{"formula": "RbTi5N6", "sg": "P-3m1, no. 164", "xc": "r2SCAN", "total magnetic moment per atom [μB per atom]": 0.00}
{"formula": "S4O11", "sg": "P1, no. 1", "xc": "r2SCAN", "total magnetic moment per atom [μB per atom]": 0.00}